Computed values

Crystal  Symmetry  Case  Functional  Remark  Result
Sc4C2SbTe  P-6m2, no. 187  -  SevenNet-0 (machine-learned potential)  -  ΔEf -0.88 eV per atom
SrSnSe2  Cm, no. 8  -  r2SCAN  -  cell volume per atom 30.0 Å³/atom
BaHfAu2Ga2  P-6m2, no. 187  -  PET-OMat-S (machine-learned potential)  -  G_Hill 31.58 GPa; VRH Young's modulus 82.64 GPa; elastic stiffness coefficient c11 152.5 GPa; elastic stiffness coefficient c12 72.90 GPa; elastic stiffness coefficient c13 29.33 GPa; elastic stiffness coefficient c33 105.1 GPa
Ag6AsPS8  Pm  -2.4% uniaxial strain along [100], other dimensions held  CHGNet 0.3.0 (machine-learned potential)  -  frequency of the lowest Γ-point optical mode (negative values denote imaginary frequencies) -25.90 cm-1
Sr2CdI6  P-31m  -  LDA  without LO-TO splitting  highest-frequency Γ mode without LO–TO splitting 150 cm-1
Cs2KAu3Br6  C2/m, no. 12  -  HSE06  -  cell volume per atom 53.7 Å³/atom
Zn2CdGe3As6  C2, no. 5  -  r2SCAN-L  -  density of states within about 0.4 eV of the Fermi energy 0.117 states/eV per atom
Na2CdSTe  P3m1  -  SOGGA  -  directionally averaged hole effective mass (harmonic mean) 0.357 m₀; G_Hill 14.87 GPa; VRH Young's modulus 38.16 GPa; elastic stiffness coefficient c11 58.10 GPa; elastic stiffness coefficient c12 28.99 GPa
Zr2ZnSi2  C2/c  -  LDA  -  calculated band gap 0.00 eV
LiSbSe2  R-3m  -  HSE06  -  calculated Eg^dir 1.121 eV
CsRbV2N4  F-43m, no. 216  -  PBEsol  doubtful  relative permittivity εr (electronic contribution, averaged over directions) 19.10; long-wavelength index of refraction (isotropic average) 4.370
AlSc3Ru2  P4/mmm, no. 123  -  vdW-DF2  -  ΔEf -0.67 eV per atom